DFT results

oxygen vacancy in amorphous indium–gallium–zinc oxide (In:Ga:Zn atomic ratio 3:1:1) / DD-PBE0 (remark: a learned potential made the glass; not checked against measurements) / standard deviation over samples of the long-range migration barrier from the deepest site, charge +2: 0.29 eV
interstitial hydrogen in amorphous indium gallium magnesium oxide (In:Ga:Mg = 1:1:1) / r²SCAN (remark: a learned potential made the glass; the activation energy is too high, to judge by measurements on In-Ga-Zn oxides) / standard deviation over samples of the long-range migration barrier from the deepest site, charge +1: 0.29 eV
oxygen vacancy in amorphous indium–gallium–zinc oxide (In:Ga:Zn atomic ratio 2:1:1) / HISS (remark: a learned potential made the glass; not checked against measurements) / standard deviation over samples of the long-range migration barrier from the deepest site, charge +2: 0.20 eV